Calculated properties

chalcopyrite lithium gallium selenide
functional: the study of doping limits (r²SCAN+rVV10, against HSE06's band edges)
n-type doping limit below the conduction-band bottom: 0.64 eV
p-type doping limit above the valence-band top: 0.30 eV
higher doping limit: 0.64 eV

rhombohedral In2Mg3S6 (No. 146)
functional: the study of doping limits (r²SCAN, against HSE06's band edges)
n-type doping limit below the conduction-band bottom: 0.28 eV

Li3VO4 (Pmn21)
functional: the study of doping limits (r²SCAN, against HSE06's band edges)
n-type doping limit below the conduction-band bottom: -0.511 eV
p-type doping limit above the valence-band top: 1.32 eV

rhombohedral Al4HgP4Se (No. 160)
functional: the study of doping limits (r²SCAN+rVV10, against HSE06's band edges)
n-type doping limit below the conduction-band bottom: 0.50 eV
p-type doping limit above the valence-band top: 1.01 eV

rhombohedral ordered MgTe0.5Se0.5 (No. 160)
functional: the study of doping limits (r²SCAN+rVV10, against HSE06's band edges)
n-type doping limit below the conduction-band bottom: -0.60 eV
p-type doping limit above the valence-band top: 0.13 eV

chalcopyrite zinc germanium arsenide (No. 122)
functional: the study of doping limits (r²SCAN, against HSE06's band edges)
n-type doping limit below the conduction-band bottom: 0.032 eV
p-type doping limit above the valence-band top: -0.39 eV

rhombohedral BiHoTe3 (No. 160)
functional: the study of doping limits (r²SCAN+rVV10, against HSE06's band edges)
n-type doping limit below the conduction-band bottom: 0.47 eV
p-type doping limit above the valence-band top: -0.07 eV

PbHfS3 (Pnma)
functional: the study of doping limits (r²SCAN, against HSE06's band edges)
n-type doping limit below the conduction-band bottom: 0.04 eV

monoclinic SSc2Se2 (No. 12)
functional: the study of doping limits (r²SCAN+rVV10, against HSE06's band edges)
n-type doping limit below the conduction-band bottom: -0.50 eV
p-type doping limit above the valence-band top: 0.24 eV
lower doping limit: -0.50 eV

orthorhombic ordered ZrI1.5Cl1.5 (No. 38)
functional: the study of doping limits (r²SCAN+rVV10, against HSE06's band edges)
n-type doping limit below the conduction-band bottom: 0.285 eV

rhombohedral As2K4Zn (No. 166)
functional: the study of doping limits (r²SCAN, against HSE06's band edges)
n-type doping limit below the conduction-band bottom: -0.97 eV
p-type doping limit above the valence-band top: 0.60 eV

tetragonal ordered Ga0.75Al0.25P (No. 121)
functional: the study of doping limits (r²SCAN, against HSE06's band edges)
n-type doping limit below the conduction-band bottom: -0.32 eV
p-type doping limit above the valence-band top: -0.39 eV

PrInO3 (Pnma)
functional: the study of doping limits (r²SCAN, against HSE06's band edges)
n-type doping limit below the conduction-band bottom: 0.219 eV
p-type doping limit above the valence-band top: 0.69 eV

defect chalcopyrite mercury gallium selenide
functional: the study of doping limits (r²SCAN+rVV10, against HSE06's band edges)
n-type doping limit below the conduction-band bottom: 0.02 eV
p-type doping limit above the valence-band top: 0.53 eV

monoclinic LaN2P (No. 15)
functional: the study of doping limits (r²SCAN, against HSE06's band edges)
n-type doping limit below the conduction-band bottom: -0.44 eV
p-type doping limit above the valence-band top: 0.95 eV
lower doping limit: -0.44 eV

Cd2Sn2AsP3 (C2)
functional: the study of doping limits (r²SCAN, against HSE06's band edges)
n-type doping limit below the conduction-band bottom: -0.50 eV
p-type doping limit above the valence-band top: 0.11 eV

Li2HgSiTe4 (I-42m)
functional: the study of doping limits (r²SCAN, against HSE06's band edges)
n-type doping limit below the conduction-band bottom: 0.40 eV
p-type doping limit above the valence-band top: 0.75 eV

Cu2InAlSe3S (P1)
functional: the study of doping limits (r²SCAN, against HSE06's band edges)
n-type doping limit below the conduction-band bottom: 0.40 eV
p-type doping limit above the valence-band top: -0.12 eV

cubic ordered In0.75Ga0.25P (No. 215)
functional: the study of doping limits (r²SCAN+rVV10, against HSE06's band edges)
n-type doping limit below the conduction-band bottom: -0.53 eV
p-type doping limit above the valence-band top: -0.41 eV
lower doping limit: -0.53 eV

tetragonal Ca2N2Zn (No. 139)
functional: the study of doping limits (r²SCAN, against HSE06's band edges)
n-type doping limit below the conduction-band bottom: -0.94 eV
p-type doping limit above the valence-band top: 0.42 eV
higher doping limit: 0.42 eV

monoclinic CdCu2GeS2Te2 (No. 5)
functional: the study of doping limits (r²SCAN+rVV10, against HSE06's band edges)
n-type doping limit below the conduction-band bottom: 0.49 eV
p-type doping limit above the valence-band top: -0.04 eV
lower doping limit: -0.04 eV

orthorhombic Ge2N3Na (No. 36)
functional: the study of doping limits (r²SCAN, against HSE06's band edges)
n-type doping limit below the conduction-band bottom: -0.29 eV
p-type doping limit above the valence-band top: 0.92 eV
higher doping limit: 0.92 eV

tetragonal Ga2SSi (No. 122)
functional: the study of doping limits (r²SCAN+rVV10, against HSE06's band edges)
n-type doping limit below the conduction-band bottom: 0.55 eV
p-type doping limit above the valence-band top: 0.46 eV

MgGeP2 (I-42d)
functional: the study of doping limits (r²SCAN+rVV10, against HSE06's band edges)
n-type doping limit below the conduction-band bottom: 0.15 eV
p-type doping limit above the valence-band top: 0.38 eV
lower doping limit: 0.15 eV